First-principles data

- CH3C(CH)(CH2)NH2 adsorbed on Pt(111): rev-vdW-DF2 shortest bond from adsorbate C to surface Pt 2.01 Å, shortest bond from adsorbate N to surface Pt 2.09 Å, longest C-C bond length within the adsorbate 1.55 Å, C-N bond length within the adsorbate 1.49 Å